Simulation summary

monoclinic MgWO4, copper-on-magnesium substitution (CuMg), Cu doping level: 25% / DFT-r2SCAN / calculated E_LUMO − E_HOMO: 0.520 eV
Mg1 O6 Pd3 (#65), lithium-on-magnesium substitution (LiMg), 1-in-4 replacement / DFT-HSE06 / calculated E_LUMO − E_HOMO: 0.000 eV
ZnAl6SnN8 (P-42m), Pb substituting for Al (site 3 of 3), 1 in 12 / DFT-HSE06 / calculated E_LUMO − E_HOMO: 0.000 eV
Ge1 In1 S3, cadmium-on-indium substitution (CdIn) in a sheet, 1-in-8 replacement / DFT-r2SCAN / calculated E_LUMO − E_HOMO: 0.000 eV
S2 Sr1 (#15), chlorine-on-sulfur substitution (ClS), 1-in-16 replacement / DFT-PBEsol / calculated E_LUMO − E_HOMO: 0.000 eV
Mg6SnO8 (Fm-3m), Ag substituting for Mg, 1 in 24 / DD-RSH-CAM / calculated E_LUMO − E_HOMO: 4.441 eV / net spin magnetisation per cell: 1 Bohr magnetons / maximum site-projected spin moment: 0.556 Bohr magnetons
Ca3 O1 Si1 (#74), hafnium-on-calcium substitution (HfCa) (10-fold site), 1-in-18 replacement / r²SCAN+D3(BJ) (remark: doubtful: the moment doesn't fit the electron count, so bands are partly filled on this k-mesh) / calculated E_LUMO − E_HOMO: 0.000 eV
Pb5 Se3 Sn1 Te3 (#8), neutral tin on the tellurium site (SnTe) (site 1 of 3), 36 atoms per supercell / DFT-HSE06 / calculated E_LUMO − E_HOMO: 0.000 eV
Hf1 Pt2 S3 Se3 (#156), tellurium-on-selenium substitution (TeSe) (site 2 of 3), 1-in-12 replacement / rVV10 / calculated E_LUMO − E_HOMO: 0.122 eV
HfRh3B (Pm-3m), neutral Hf vacancy, 35-atom cell / DFT-r2SCAN (remark: doubtful: the moment doesn't fit the electron count, so bands are partly filled on this k-mesh) / calculated E_LUMO − E_HOMO: 0.000 eV
LuPdAs (P31m) / DFT-HSE06 / calculated E_LUMO − E_HOMO: 0.070 eV
Pt1 S2 Se4 Sn2 (#156), neutral vacant sulfur site (VS) (next to 3 Sn), 36 atoms per supercell / rVV10 / calculated E_LUMO − E_HOMO: 0.061 eV